Computed values

NaSrSbSe3 in P1
functional: r2SCAN+rVV10
density: 4.58 g/cm³
energy above competing phases: 23 meV/atom
cohesive energy: 3.60 eV/atom

AsLaZr in P4/nmm
functional: r²SCAN
density: 6.71 g/cm³
energy above competing phases: 89 meV/atom
cohesive energy: 5.30 eV/atom
states at Fermi level: 0.44 per eV per atom

ferroelectric LiTaO3 in R3c
functional: r2SCAN+rVV10
density: 7.53 g/cm³
energy above competing phases: -38 meV/atom
cohesive energy: 6.66 eV/atom
measured: density 7450 kg/m³ (single crystal, trigonal 3m)

CsIn11Ni9Rb in P-3m1
functional: r2SCAN+rVV10
density: 7.25 g/cm³
energy above competing phases: 15 meV/atom
cohesive energy: 3.62 eV/atom
states at Fermi level: 0.45 per eV per atom

Cu3NaO6Zr2 in C2/m
functional: r²SCAN
density: 4.95 g/cm³
energy above competing phases: 44 meV/atom
cohesive energy: 5.69 eV/atom

Ag11Cr6O24 in C2/m
functional: r2SCAN+U
density: 5.82 g/cm³
energy above competing phases: 7 meV/atom
states at Fermi level: 0.23 per eV per atom

C2Pt2Re2W in P63/mmc
functional: r²SCAN
density: 18.67 g/cm³
cohesive energy: 7.16 eV/atom
states at Fermi level: 0.542 per eV per atom

NaGe2 in C2/m
functional: r²SCAN
density: 3.94 g/cm³
energy above competing phases: 58 meV/atom
cohesive energy: 3.03 eV/atom